Nb (Im-3m), Ag migration by the interstitial mechanism
functional: r2SCAN
q_Bader(Ag) at the transition state: -1.19 e
μ(Ag) at the transition state: 0 μB
defect relaxation volume in the saddle-point configuration: 27.2 Å^3
nearest silver-niobium distance at the transition state: 2.45 angstrom

clean Mo(110), band of the Mo-C stretch of CH bonded to two C and Mo (mixed with the symmetric Mo-C stretch of CH bonded to two C and two Mo; one mode per cell) at the reacting site after the step C5H5* → C5H4* + H* (earlier: Cp is adsorbed alone), 1.1 nm² cell
functional: r²SCAN+rVV10
remark: not checked against measurements; the product may have lower forms
integrated IR absorption intensity per cell, polarised along the surface normal: 0.4 km/mol

CaO (Fm-3m), in shear on (110) along [1-10], other stresses relaxed
functional: r2SCAN
min. phonon freq. (7% shear strain, small-supercell q-points, excl. Γ acoustic modes, imaginary if < 0): 4.68 THz
min. phonon freq. (10.5% shear strain, small-supercell q-points, excl. Γ acoustic modes, imaginary if < 0): 2.66 THz

tetragonal germanium dioxide, Si–vacancy complex (SiGe–VGe), charge -2, spin 1, about C1 symmetry
functional: PBEsol on HSE06 geometries
summed spin population Σρ(Ge): -0.03 electrons
summed spin population Σρ(O): 2.04 electrons
summed spin population Σρ(Si): -0.01 electrons

In-Zn-O in the amorphous phase (In:Zn at. ratio 2:1), O atom (neighbours Zn at 2.09 Å (which has 4 O), In at 2.10 Å (3 O), In at 2.17 Å (6 O), In at 2.27 Å (6 O); 3.16 Å from the defect) at an O vacancy holding one H (charge 0; as H on metal; the missing O was bonded to 3 In; nearest metals In at 1.8 Å, In at 2.3 Å, In at 2.3 Å, Zn at 3.1 Å and In at 3.5 Å)
functional: LAK on r²SCAN geometries
remark: not checked against measurements; a learned potential made the glass; it may ionize in a larger cell; this form is never the stable one in HSE06
¹⁷O Fermi contact term: -32.3 MHz
smallest-magnitude principal value of the ¹⁷O hyperfine tensor: -23.9 MHz
¹⁷O hyperfine tensor eigenvalue of second-largest magnitude: -24.3 MHz
principal ¹⁷O hyperfine coupling constant of largest magnitude: -48.7 MHz

low quartz (silica), Ga–Ge complex (GaSi–GeSi), charge +1, spin 1, about C1 symmetry, nucleus: Ge with 4 O at 1.70 to 1.83 Å, part of the defect, 1.83 Å from the atom with the most spin
functional: PBEsol on HSE06 geometries
remark: not a gapped ground state in this method; the isotropic part lacks core polarization
⁷³Ge isotropic HF parameter a: 6.19 MHz
b(⁷³Ge) (hyperfine tensor with A∥ = a + 2b): 0.15 MHz

Al substituting for Co at the coincidence interface of B20 CoSi(001) with Ti-terminated TiN(111), one solute atom per 1.15 nm², matched at 6:15 surface cells, rotated by 0°, TiN strained by 1.5% and -2.4%
functional: r2SCAN
remark: not checked against measurements; an idealized interface, with no sites tried inside the TiN; r2SCAN probably overstates its magnetism; the host has moments that may be an artifact; the interface was relaxed in a higher electronic state
ΔE_seg for the lowest-energy segregation site, bulk CoSi substitutional reference (negative = attractive): -1.30 eV

rutile TiO2 (P42/mnm), Al on Ti's site next to F on O's site, charge +1, spin 1/2, about C1 symmetry, nucleus: Al with 5 O at 1.85 to 1.94 Å and 1 F at 1.92 Å, part of the defect, 1.94 Å from the atom with the most spin
functional: HSE06
∫(ρ↑ − ρ↓) dV over the atom's Voronoi cell: -0.006 electrons
site-projected net spin of s character (PAW sphere): -0.002 electrons
atomic p spin population ρ_p (PAW sphere): -0.004 electrons
d-projected spin magnetization within the atom's PAW sphere: -0.001 electrons

hexagonal Ti₂AlC (No. 194), one excess Cd atom, having taken the site of one Al, which it pushed off
functional: r2SCAN
μ(Cd): 0 μB
trace of the relaxation volume tensor: 16.4 Å^3
shortest Cd-Al interatomic distance: 2.84 angstrom
shortest Cd-Ti interatomic distance: 2.85 angstrom

corundum (alumina), substitutional As impurity at the O site (AsO), net spin 0 μB at charge +3 and 1 μB at charge +2, in a metastable form at charge +3
functional: r2SCAN
remark: it has rearranged away from the named sites; one charge is never the lowest (negative U); from an extrapolated curve; such barriers missed their lab check, and real ones can be far lower
classical electron trapping barrier from configuration-coordinate potential energy curves, defect charge +3 before capture: 1.50 eV

single In atom adsorbed on Si(111) with a monolayer of F (one atop each top-layer Si atom)
functional: r²SCAN+rVV10
remark: may depend on the cell and k-mesh; an idealized termination
nearest-neighbor F distance at the lowest-energy site: 2.52 angstrom
height h at the preferred adsorption site, above the top atom of the clean surface: 1.45 angstrom
adatom local spin magnetic moment, magnitude, by Hirshfeld analysis at the energetically most favourable site: 0.00 μB

amorphous In-Ga-Zn oxide (In:Ga:Zn = 2:1:3), In atom (bonded to 6 O; 3.98 Å from the defect) at an O vacancy holding one H (charge -1; as H on metal; the missing O was bonded to 1 In and 3 Zn; nearest metals In at 1.6 Å, Zn at 2.0 Å, Zn at 2.0 Å, Zn at 2.2 Å and Zn at 3.1 Å)
functional: LAK on r²SCAN geometries
remark: such values missed their lab check, which had only other elements; a learned potential made the glass; it may ionize in a larger cell; metals trap two of the electrons, and in HSE06 such forms are almost never as stable as charge +1
nuclear quadrupole interaction constant C_Q(¹¹⁵In): 140 MHz